First-principles data

initially bare cubic TaN(100), after adsorbing 7.8 O per nm², 0.77 nm² cell
functional: rev-vdW-DF2//r2SCAN+rVV10
remark: a rebuilt layer, which a real surface needn't reach; r2SCAN+rVV10's magnetism here may be an artefact; the starting surface has a lower form
electronic work function: 4.51 eV
work function change relative to the unmodified surface: 1.00 eV

H-terminated Si(110) (initially one H per surface Si) with 9.6 H atoms per nm² replaced by F, recoil ejection of F from the surface, 1.25 nm² slab at 0 K, F launched along the outward normal from 0.05 Å below the top atom, 1 bond to substrate Si
functional: PBEsol on r2SCAN geometries
remark: the same calculation in r2SCAN missed its lab check on differences between elements' cohesive energies
energy to remove a neutral F atom to infinity without relaxation: 6.00 eV

HfO2 (Pca21), N on O's site next to Ta on Hf's site, charge +1, spin 1/2, on the O site with 3 Hf at a mean 2.10 Å, about C1 symmetry, nucleus: Hf with 6 O at 2.03 to 2.24 Å and 1 N at 2.25 Å, 2.25 Å from the atom with the most spin
functional: HSE06
remark: hardly checked against measurements for such a metal; the electron may be partly the host's own; the isotropic part lacks core polarization
¹⁷⁷Hf A-tensor eigenvalue of smallest magnitude: -13.9 MHz
hafnium-177 hyperfine interaction tensor eigenvalue with the middle absolute value: -14.5 MHz
hafnium-177 hyperfine interaction tensor eigenvalue farthest from zero: -15.9 MHz

AlN, silicon-lithium pair (Si_Al–Li_Al), charge 0, spin 1/2, about C1 symmetry, nucleus: Al with 4 N at 1.87 to 1.91 Å, 1.89 Å from the atom with the most spin, the higher in isotropic coupling's size of 2 such
functional: r2SCAN on HSE06 geometries
²⁷Al CQ: 4.85 MHz
Voronoi spin population of the atom: -0.004 electrons

non-crystalline Al2O3 layer over a non-crystalline InGaZnO4 underlayer, O vacancy with added 2 F (charge 0; 2.3 Å into the amorphous Al2O3 from the interface; nearest its centre are F at 1.0 Å, F at 1.3 Å and Al at 1.6 Å) in a stack
functional: PBEsol on HSE06 geometries
remark: atoms' shifts narrowly missed their lab check; one small model of the interface
defect-induced initial-state O 1s CLS of a single atom at 2.7 Å from the centre of the defect: 0.10 eV
defect-induced initial-state O 1s CLS of a single atom at 2.9 Å from the centre of the defect: -0.25 eV
change in O 1s binding energy on introducing the defect (initial-state model, single-atom value, 3rd highest among 3 kinds of site 3.0 Å from the defect centre): -0.36 eV
initial-state contribution to the defect-induced O 1s binding-energy shift ΔEB of an individual atom 3.0 Å from the defect center (algebraically 2nd highest of 3 distinct shifts at that distance): 0.09 eV
defect-induced O 1s XPS binding energy shift in the initial-state approximation for the one atom of the highest-valued of 3 types located 3.0 Å from the center of the defect: 0.22 eV
defect-induced initial-state O 1s CLS of a single atom at 3.3 Å from the centre of the defect: 0.14 eV

bare RuO2(110), ordered monolayer of the carboxylic acid C5H10O2 (R-COOH → RCOO* + H*, R = butyl, H* on a surface anion), 2.55 molecules per nm², 1 per cell
functional: rev-vdW-DF2
remark: not checked against measurements; r2SCAN+rVV10's magnetism here may be an artefact
substrate work function before coating: 5.68 eV

a single S adatom on Al(110)
functional: r2SCAN+rVV10
remark: this method missed its lab check on barriers; a lower route may have been missed
ΔE_hop, easy direction: 0.469 eV
hopping diffusion barrier along the second easiest direction: 0.565 eV

zinc-blende AlAs (F-43m), C on As's site next to interstitial H, charge -2, C2v symmetry, atom: the defect's H, with 2 Al as neighbours
functional: r2SCAN
Einstein wavenumber ν̃_E in the stiffest direction with the remaining atoms held fixed: 1280 cm-1
second-highest vibrational wavenumber from the single-atom partial Hessian (all other atoms frozen): 1219 cm-1
lowest principal Einstein frequency of the atom with the rest of the lattice held fixed: 792 cm-1

the gas-phase ligand exchange SiHCl3 + In(CH3)3 → SiHCl2CH3 + In(CH3)2Cl
functional: transition-state theory with Eckart tunneling on r2SCAN-D4//ωB97X-D3(BJ)
remark: not checked against measurements
log₁₀ of the second-order rate constant (cm³ molecule⁻¹ s⁻¹) in the infinite-pressure limit at 100 °C: -26.3
log₁₀ of the second-order rate constant (cm³ molecule⁻¹ s⁻¹) in the infinite-pressure limit at 200 °C: -24.0
log₁₀ of the second-order rate constant (cm³ molecule⁻¹ s⁻¹) in the infinite-pressure limit at 300 °C: -22.6
log₁₀ of the second-order rate constant (cm³ molecule⁻¹ s⁻¹) in the infinite-pressure limit at 400 °C: -21.5

silicon nitride wet-etch step in which H2O cleaves the Si-N bond of the model cluster SiF3-NHSiH3 in aqueous solution, 1 extra explicit H2O, pure water with no added etchant, stepwise via adduct
functional: ωB97M-V/C-PCM//B3LYP-D4
remark: this method missed its lab check; ωB97M-V's Si-N barriers are far below those from measured etch rates
Gibbs energy of activation at 25 °C taken as the largest increase from the reactants or any preceding minimum: 67.4 kJ/mol
common logarithm of the transition-state theory (TST) rate per bond per second in pure water at 25 °C: 1.0

amorphous In-Ga-Zn oxide (In:Ga:Zn = 1:3:6), O atom (bonded to 1 Ga and 3 Zn; 3.17 Å from the defect) at an O vacancy holding two H (charge +2; as one H on metal and a hydroxyl; the missing O was bonded to 4 Zn; nearest metals Zn at 1.8 Å, Zn at 2.1 Å, Zn at 2.7 Å, Zn at 2.9 Å and Ga at 3.5 Å)
functional: HSE06 on r2SCAN geometries
remark: such values missed their lab check; a learned potential made the glass
¹⁷O NMR quadrupolar coupling parameter C_Q: -0.74 MHz

Mo(cyclo[CCHCHCHCHCH]) adsorbed on Si-terminated Mo3Si(110) precovered with 17.7 Si per nm², in-plane cell area 1.35 nm²
functional: r2SCAN+rVV10//rev-vdW-DF2
remark: the same calculation in rev-vdW-DF2 missed its lab check on clean surfaces; the surface itself rearranges; the layer rearranges into a lower form than its reference; the search may have missed a lower arrangement of the layer
formation energy, ΔE_form, using solid Mo, CH4 gas and H2 gas as references: 6.18 eV
ΔΔE_ads vs. clean surface (positive = weaker binding): -0.48 eV

amorphous indium zinc oxide with an atomic In:Zn ratio of 1:3, In atom (bonded to 5 O; 2.69 Å from the defect) (the higher in coupling of 2 such) at interstitial H (charge +1; as a hydroxyl; nearest metals Zn at 2.4 Å, Zn at 2.5 Å, In at 2.6 Å, In at 2.7 Å and In at 2.7 Å)
functional: LAK on r2SCAN geometries
remark: such values missed their lab check, which had only other elements; a learned potential made the glass
¹¹⁵In quadrupolar coupling constant C_Q: 179 MHz

InGaZnO4 (R3m) containing 1.4×10²¹ cm⁻³ of B_Ga defects (11.1% of Ga sites), non-SOC calculation, crystal with distinct Ga and Zn layers, ordered array of charge-neutral dopants, local symmetry Cs, undoped lattice constants from r2SCAN
functional: HSE06 on r2SCAN geometries
remark: not checked against measurements; another form is close in energy, and other methods may prefer it
Ω_cell × rms electron–dopant matrix element Mkk′ for k and k′ 0.73 Å⁻¹ apart at 1.51 eV from the band edge: 52 eV Å³

clean InP(001)-2×4 with mixed dimers, neutral O atom on P's site, 2.77 nm² cell
functional: r2SCAN+rVV10
remark: includes a rearrangement of the surface
average oxygen–host bond length in the first atomic layer of the surface: 2.16 angstrom

cubic BAs, vacancy-silicon pair (Vac_B–Si_As), net charge -2 e
functional: r2SCAN
remark: such values missed their lab check, which had only other elements; one k-point can split like atoms by about 0.3 eV
B 1s core-electron binding energy shift ΔCEBE referenced to defect-free bulk (initial-state model, mean of 3 atoms at a distance of 2.5 Å from the defect centre): -1.19 eV
B 1s core-electron binding energy shift ΔCEBE referenced to defect-free bulk (initial-state model, mean of 2 atoms at a distance of 3.6 Å from the defect centre): -1.00 eV
initial-state ΔEB(B 1s), defective minus perfect crystal, for a single atom 4.2 Å from the defect centre (lower signed value of 2 site types there): -0.75 eV
initial-state B 1s core-level binding energy shift relative to the pristine crystal, averaged over 2 atoms at 4.2 Å from the defect center (higher value of 2 inequivalent site types at that distance): -0.66 eV

amorphous indium zinc oxide with an atomic In:Zn ratio of 1:2, O atom (bonded to 1 In and 3 Zn; 3.17 Å from the defect) at an O vacancy holding one H (charge +1; as H on metal; the missing O was bonded to 2 In and 1 Zn; nearest metals Zn at 1.8 Å, In at 2.0 Å, In at 2.3 Å, In at 3.2 Å and Zn at 3.5 Å)
functional: r2SCAN
remark: not checked against measurements; a learned potential made the glass; without the cell's charged background, about 0.2 eV higher per unit of positive charge; with the core hole its sign may differ
initial-state ΔBE(O 1s) vs. the O mean in the defect-free film: -0.14 eV
O 1s binding energy shift without final-state effects, relative to the same atom in the absence of the defect: -0.01 eV

Ga/F co-doped SrZrO3 perovskite (1 Ga replacing Zr and 1 F replacing O per 8 f.u.), most favorable arrangement found, cell and ions relaxed, space group P1, referred to pseudo-cubic axes a ≤ b ≤ c
functional: PBEsol
remark: not checked against measurements; includes local shifts around the defects
average Zr polar off-centering along a: 0.001 angstrom
mean Zr polar displacement ⟨ub⟩: 0.006 angstrom
average c-axis polar displacement of zirconium atoms: 0.023 angstrom

bilayer of GaSe-type GaInSe2 (Se-Ga-In-Se from the bottom) on ZrSe2 in AbC AbbA stacking, site order bottom to top, uppercase = anion, coherently strained layers
functional: r2SCAN+rVV10
remark: not checked against measurements
E_VBM relative to the top-surface vacuum level, at k = Γ + 0.14(K − Γ): -6.212 eV
contribution of layer 1 from the bottom to the valence band maximum: 21 %
contribution of layer 2 from the bottom to the valence band maximum: 79 %
M-point conduction-band minimum (CBM) measured from the upper-surface vacuum level: -5.394 eV
contribution of layer 1 from the bottom to the conduction band minimum: 99 %
contribution of layer 2 from the bottom to the conduction band minimum: 1 %

cubic (zinc-blende) ZnS(110) with H2S adsorbed two-thirds molecularly and one-third dissociatively as SH and H, at one molecule per surface Zn site, band of the S-H stretch of weakly hydrogen-bonded SH bonded to three Zn (one mode per cell) at the reacting site after the step S-H* + HfCl4 → S-HfCl3* + HCl, in-plane cell area of 1.2 nm²
functional: r2SCAN+rVV10
remark: the product may have lower forms
average length of the stretching bonds: 1.365 angstrom
Cartesian harmonic force constant k coupling the two atoms along their bond: 20.2 eV/Å²
H···S hydrogen-bond length: 2.31 angstrom

hydroxylated α-Al2O3(0001), with 15.3 bridging OH per nm², band of the symmetric Si-C stretch of CH3 bonded to Si (one mode per cell) at the reacting site after the step O-H* + O-SiMe2(NMe2)* → (O)2SiMe2* + HNMe2 (earlier: SiMe2(NMe2)2 binds at O-H and loses NMe2 as HNMe2), 1.4 nm² cell
functional: r2SCAN+rVV10
remark: the product may have lower forms
average length of the stretching bonds: 1.878 angstrom
Cartesian harmonic force constant k coupling the two atoms along their bond: 14.2 eV/Å²
contrib. of named motion to band: 57 %

Si3N4 on the polar faces of Al0.25Ga0.75N, Si atom (bonded to 4 N at 1.73 to 1.80 Å; 1.8 Å from the defect's centre; 1.2 Å into the amorphous Si3N4 from the interface at the N face (000-1) of Al0.25Ga0.75N) at an N dangling bond (backed by two Ga and one Al) (charge +1; 0.6 Å into the Al0.25Ga0.75N from the interface at the N face (000-1) of Al0.25Ga0.75N) in a stack
functional: PBEsol ΔSCF on HSE06 geometries
remark: atoms' shifts narrowly missed their lab check; one small model of the interface; the defect has rebonded away from its first site; the frozen core made Si's shifts 12% too large in test molecules
ΔBE(Si 2p) vs. the interior mean of defect-free amorphous Si3N4: 0.56 eV
initial-state part of ΔEB(Si 2p) w.r.t. the mean EB of interior sites in amorphous Si3N4 with the defect absent: 0.62 eV
final-state contribution to the Si 2p core-level shift relative to the mean line inside defect-free amorphous Si3N4: -0.06 eV

β-Ga2O3, hydrogen-zirconium pair (H_i–Zr_Ga), energetically preferred configuration in each charge state
functional: DD-r2SCAN
remark: the pair may not be bound; not checked against measurements
transition level ε(2+/0) measured from the VBM: 4.53 eV
rate of change with pressure of ET − EV for the (+2/0) level: 2 meV/GPa
pressure dependence of the (+2/0) level depth below EC, d(EC − ET)/dP: 42 meV/GPa

InAlP2 (P-4m2) with Si on 12.5% of the In sites (1.4×10²¹ cm⁻³), ordered alloy, periodic array of neutral dopants, at the undoped r2SCAN lattice, no spin-orbit coupling
functional: LAK on r2SCAN geometries
remark: the same calculation in HSE06 missed its lab check
Drude effective mass of the dopant-free host with as many conduction electrons, modelled with rigid bands: 0.489 mₑ
unscreened intraband plasma energy ħω_p of the dopant-free host with the Fermi level rigidly shifted to the same electron density: 1.96 eV

reaction Cu(hfac)(cod)* → Cu(cod)* + hfac* on Al-terminated θ-CuAl2(001) precovered with 1.6 hfac per nm², 1.83 nm² cell, cod: 1,5-cyclooctadiene, hfac: hexafluoroacetylacetonate
functional: r2SCAN+rVV10//rev-vdW-DF2
remark: the same calculation in rev-vdW-DF2 missed its lab check on clean surfaces' barriers; the barrier may be far too high, as the path may not begin at the reactant's lowest pose; the surface itself rearranges; the layer rearranges into a higher form than its reference, and a lower one may exist
TS energy vs. gas-phase reactant: -1.93 eV

single Fe atom adsorbed at the B step edge (triangular microfacet) of Hf(0001)
functional: transition-state theory on PBEsol
remark: the same calculation in r2SCAN+rVV10 missed its lab check on barriers; the adatom is metastable, as it's lower once it enters or rearranges the surface; a lower route may have been missed; functionals disagree on its spin
terrace hopping rate per path at 25 °C: 4.5e+08 s⁻¹
terrace hopping rate per path at 100 °C: 3.1e+09 s⁻¹
terrace hopping rate per path at 250 °C: 2.8e+10 s⁻¹
terrace hopping rate per path at 400 °C: 9.7e+10 s⁻¹

unpassivated NiO(100) surface, etch step SF6(g) → 2 F (each on 1 Ni) + SF4 (on 1 Ni), where the SF4 is held only through its F, with no bond from its S to the surface (SF6 breaking its S-F bond), surface area of 1.38 nm² per cell
functional: r2SCAN+rVV10
remark: not checked against measurements; no Hubbard U
E_ads before reaction (negative = bound): -0.36 eV
reaction energy relative to the separated reactants: -1.03 eV

wurtzite AlN with Ca on 16.7% of the cation sites and Si on 16.7% of the cation sites, (0001) film at +2% biaxial strain, one quasi-random Al32Ca8Si8N48 cell, lowest unconstrained path found for polarization reversal in 48 formula units
functional: LDA
remark: not checked against measurements
polarization switching barrier: 61.4 meV per formula unit

amorphous indium zinc oxide (In:Zn = 1:5 in atomic ratio) with interstitial fluorine, average over sites
functional: DD-PBE0 + transition-state theory with r2SCAN prefactors
remark: a learned potential made the glass; not checked against measurements; a lower hop is often missed; one hop doesn't show how mobile it is
log10 of the lowest-barrier F jump rate, s⁻¹, charge state -1, T = 100 °C: 0.3
log10 of the lowest-barrier F jump rate, s⁻¹, charge state -1, T = 250 °C: 4.0
log10 of the lowest-barrier F jump rate, s⁻¹, charge state -1, T = 400 °C: 6.1

boron substituted for silicon at the coincidence interface between silicon-terminated NiSi2(111) and tantalum-terminated WC-structured TaN(0001), Γ = 1/0.88 atoms/nm², 7:12 interface supercell, twisted by 10.9°, TaN lattice strained -1% and -1%
functional: r2SCAN
remark: not checked against measurements; an idealized interface, with no sites tried inside the TaN; the host has moments that may be an artifact; the conductor would break within itself first
FS segregation energy on the TaN side of the fracture with respect to substitutional solute in bulk NiSi2 (negative favors segregation): -0.69 eV

gaseous AlMe3, name: trimethylaluminium (TMA)
functional: binary-encounter-Bethe (BEB) theory on Hartree-Fock orbitals with an ωB97M-V threshold
remark: this method missed its lab check
peak total electron-impact ionisation cross-section: 12.6 Å²

CHCHCCHC(ads) → CHCHCCC(ads) + H(ads) on Al/Cu-terminated η2-CuAl(001) in the b < c < a axis setting
functional: r2SCAN+rVV10//rev-vdW-DF2
remark: the same calculation in rev-vdW-DF2 missed its lab check
activation energy from the adsorbed reactant: 1.68 eV